Simulation summary

N in place of O close to the boundary between an amorphous Al2O3 film and the underlying bixbyite-structure In2O3(001), at a depth of 2.5 Å from interface 1 in bixbyite In2O3 / TASK (remark: one site in one model; the same calculation in HSE06 missed its lab check) / +3/0 thermodynamic transition level with respect to the VBM of bixbyite In2O3: 0.75 eV / 0/-1 thermodynamic transition level with respect to the VBM of bixbyite In2O3: 1.23 eV